DFT results

- strontium bismuth gallium selenide Sr2BiGaSe5 (space group Cmc21): r2SCAN+rVV10 Pugh's ratio B/G 1.97, longitudinal wave velocity 3.62 km/s, shear sound velocity 1.99 km/s, average sound velocity 2.22 km/s, Debye temperature θD 220 K, minimum lattice thermal conductivity 0.47 W/(m K)
- Sc4Ir5Zn (space group P4/mmm): r²SCAN (remark: metallic, and in good metals electrons carry most of the heat) Pugh's ratio B/G 2.10, longitudinal wave velocity 4.94 km/s, shear sound velocity 2.66 km/s, average sound velocity 2.97 km/s, Debye temperature θD 352 K, minimum lattice thermal conductivity 0.90 W/(m K)
- Ta2FeIr9 intermetallic (space group P4/mmm): r²SCAN (remark: metallic, and in good metals electrons carry most of the heat) Pugh's ratio B/G 1.67, longitudinal wave velocity 5.41 km/s, shear sound velocity 3.12 km/s, average sound velocity 3.46 km/s, Debye temperature θD 423 K, minimum lattice thermal conductivity 1.1 W/(m K)
- La2Y4Ge3O2 (space group I4/mmm): r²SCAN (remark: metallic, and in good metals electrons carry most of the heat) Pugh's ratio B/G 1.67, longitudinal wave velocity 5.10 km/s, shear sound velocity 2.94 km/s, average sound velocity 3.26 km/s, Debye temperature θD 340 K, minimum lattice thermal conductivity 0.75 W/(m K)
- Y4ScAl5 (space group P4/mmm): r²SCAN (remark: metallic, and in good metals electrons carry most of the heat) Pugh's ratio B/G 1.81, longitudinal wave velocity 5.48 km/s, shear sound velocity 3.09 km/s, average sound velocity 3.44 km/s, Debye temperature θD 363 K, minimum lattice thermal conductivity 0.81 W/(m K)
- AgSbS (space group Pnma): r2SCAN+rVV10 Pugh's ratio B/G 4.95, longitudinal wave velocity 3.40 km/s, shear sound velocity 1.36 km/s, average sound velocity 1.54 km/s, Debye temperature θD 153 K, minimum lattice thermal conductivity 0.38 W/(m K)
- Ti2GaAl2 intermetallic (space group P4/m): r²SCAN (remark: metallic, and in good metals electrons carry most of the heat) Pugh's ratio B/G 1.40, longitudinal wave velocity 7.08 km/s, shear sound velocity 4.28 km/s, average sound velocity 4.73 km/s, Debye temperature θD 562 K, minimum lattice thermal conductivity 1.4 W/(m K)
- Al5As3S3 (space group Pmm2): r²SCAN Pugh's ratio B/G 1.74, longitudinal wave velocity 5.53 km/s, shear sound velocity 3.16 km/s, average sound velocity 3.51 km/s, Debye temperature θD 368 K, minimum lattice thermal conductivity 0.82 W/(m K)